Formula & Case & Theory & Remark & Vertical trap level above E$_V$ of GaAs, charge state -1 → -2 [eV] & Lattice relaxation energy following the vertical -1 → -2 transition [eV] & Vertical trap level above E$_V$ of GaAs, charge state -2 → -1 [eV] & Lattice relaxation energy following the vertical -2 → -1 transition [eV] & Configuration coordinate displacement ΔQ for the -1/-2 transition [amu^½ Å] \\
\hline
Ga vacancy near the HfO$_2$/GaAs(110) interface & 5.0 Å from interface 2 on the GaAs side, lower GaAs (110) abutting HfO$_2$, 4×As coordination & hybrid DFT (HSE06) & one site in one model; a metastable level; a broken-symmetry spin state; this method missed its lab check & 0.67 & 0.31 & 0.15 & 0.21 & 4.0 \\